At the DFT-r2SCAN level, a (110) slab of AgCuTa2O6 (No. 12) shows a surface energy per unit area of 0.66 J m⁻². According to DFT-r2SCAN, a (110) slab of CoAl6 (No. 63) (nonmagnetic calculation) has a surface energy per unit area of 1.08 J m⁻². At the DFT-r2SCAN level, the (100) surface of Zn12As7Te2 (C2/m) (remark: perhaps lowered by a distortion) shows a surface energy per unit area of 0.45 J m⁻². At the DFT-r2SCAN level, the (310) surface of Mo3As (Pm-3n) shows a surface energy per unit area of 1.76 J m⁻². At the DFT-r2SCAN level, a (100) slab of Sc2CO (No. 227) shows a surface energy per unit area of 1.29 J m⁻². According to DFT-r2SCAN, a (11-20) slab of Be27PoS26 (No. 160) has a surface energy per unit area of 0.58 J m⁻². According to DFT-r2SCAN, a (112) slab of Y2BiO2 (No. 64) (remark: perhaps lowered by a distortion) has a surface energy per unit area of 0.90 J m⁻². At the DFT-r2SCAN level, a (11-23) slab of BaMg3Sb3 (No. 194) (remark: perhaps lowered by a distortion) shows a surface energy per unit area of 0.34 J m⁻². At the DFT-r2SCAN level, a (101) slab of Li6MgTe4 (No. 137) shows a surface energy per unit area of 0.34 J m⁻². According to r2SCAN+rVV10, a (011) slab of GdSc22CrTe12S24 (No. 25) (remark: may be polar) has a surface energy per unit area of 0.71 J m⁻². According to DFT-r2SCAN, a (210) slab of Co2HfGe (No. 225) has a surface energy per unit area of 2.32 J m⁻². According to r2SCAN+rVV10, a (101) slab of GdSc22AlTe12S24 (No. 6) has a surface energy per unit area of 0.59 J m⁻². According to DFT-r2SCAN, a (010) slab of V3C (No. 63) has a surface energy per unit area of 2.60 J m⁻². According to r2SCAN+rVV10, the (1-10) surface of YB3O6 (P-1) has a surface energy per unit area of 0.86 J m⁻². At the DFT-r2SCAN level, a (001) slab of BaSr3Ga2Nb2O12 (No. 129) shows a surface energy per unit area of 1.15 J m⁻². According to DFT-r2SCAN, a (112) slab of HfNiAl (No. 74) (nonmagnetic calculation) has a surface energy per unit area of 2.25 J m⁻². At the DFT-PBEsol level, a (112) slab of Ta3NbSi2 (No. 65) shows a surface energy per unit area of 2.84 J m⁻². At the DFT-r2SCAN level, a (100) slab of L10 CoNi shows a surface energy per unit area of 2.66 J m⁻². According to DFT-r2SCAN, a (131) slab of Mg2Cu (No. 70) has a surface energy per unit area of 1.09 J m⁻². At the DFT-r2SCAN level, a (01-15) slab of TaNi4Be (No. 160) (nonmagnetic calculation) shows a surface energy per unit area of 2.68 J m⁻². According to r2SCAN+rVV10, a (001) slab of NiRhBi4 (No. 14) (nonmagnetic calculation) has a surface energy per unit area of 0.53 J m⁻². At the r2SCAN+rVV10 level, the (11-21) surface of B2AsP (P3m1) (remark: may be polar) shows a surface energy per unit area of 1.91 J m⁻². At the DFT-r2SCAN level, the (1-11) surface of Mg2TlSn2As5 (P1) (remark: may be polar) shows a surface energy per unit area of 0.65 J m⁻². At the DFT-r2SCAN level, a (100) slab of SnGe4Si5 (No. 82) shows a surface energy per unit area of 1.32 J m⁻². At the r2SCAN+rVV10 level, a (-111) slab of LiAg7Hg3Sn4TcTe8Se8 (No. 1) (remark: may be polar) shows a surface energy per unit area of 0.35 J m⁻². At the DFT-r2SCAN level, a (021) slab of LaIrO3 (No. 62) shows a surface energy per unit area of 1.45 J m⁻². According to DFT-r2SCAN, a (101) slab of tetragonal tungsten bronze Ba3Ta5O15 has a surface energy per unit area of 1.05 J m⁻². According to DFT-r2SCAN, a (11-23) slab of Nb5N6 (No. 193) has a surface energy per unit area of 2.14 J m⁻². At the DFT-r2SCAN level, a (001) slab of BaPtSi3 (No. 107) shows a surface energy per unit area of 0.96 J m⁻². According to DFT-r2SCAN, the (101) surface of CuNb2O6 (C2/c) has a surface energy per unit area of 0.56 J m⁻². At the r2SCAN+rVV10 level, a (10-11) slab of skutterudite Rh2Ge3Se3 shows a surface energy per unit area of 1.09 J m⁻². At the DFT-r2SCAN level, a (001) slab of CaCu2ZrO4 (No. 13) shows a surface energy per unit area of 0.70 J m⁻².